DFT results

When RbLiWO4 (I-4) (on the lattice of CsLiWO4) is calculated with evGW0@PBEsol, the computed smallest direct gap is 6.947 eV.
We ran HSE06 hybrid DFT on Cu1 K1 Mg1 Se2 (#13) (at 4 GPa) and found that its computed smallest direct gap is 2.990 eV.
We ran M06-SX on O1-NiO$_{2}$ (under uniaxial strain of +1.6% in the [1$\bar{1}$00] direction) and found that its computed smallest direct gap is 3.230 eV.
We ran TPSSh on tetragonal PbTiO$_{3}$ ((110) biaxial strain, ε$_{∥}$ = +2%, ε$_{⊥}$ = 0) and found that its computed smallest direct gap is 3.694 eV.
When Al4 In1 Sb5 (#119) ((001) biaxial strain, ε$_{∥}$ = -2.4%, ε$_{⊥}$ = 0) is calculated with HSE03, the computed smallest direct gap is 1.494 eV.
When YNbO4 (P21/c) is calculated with r2SCAN meta-GGA, the computed smallest direct gap is 2.598 eV. As measured, YNbO4 (C2/c) has a band gap of 4.1 eV.
We ran HSE06 hybrid DFT on CsNaOsO4 (I-4) and found that its computed smallest direct gap is 2.642 eV.
When rhombohedral BiAlO$_{3}$ (#161) ((11$\bar{2}$0) biaxial strain, ε$_{∥}$ = +2.4%, ε$_{⊥}$ = 0) is calculated with HSE06 hybrid DFT, the computed smallest direct gap is 4.245 eV.
We ran HSE06 hybrid DFT on Al1 Ge2 Sb1 (#122) and found that its computed smallest direct gap is 0.931 eV and its hole mass (harmonic mean over directions) is 0.104 m_e.
We ran B3PW91 on C3 Ga1 Ge3 N1 (#6) (lattice fixed to that of GaSi$_{3}$C$_{3}$N) and found that its computed smallest direct gap is 4.430 eV.
When Sc2AlN3 (Pmmm) is calculated with HSE06 hybrid DFT, the computed smallest direct gap is 1.470 eV.
When Ge1 Pb1 Se1 Te1 (#160) (lattice fixed to that of PbSnSeTe) is calculated with revPBE0, the computed smallest direct gap is 1.660 eV.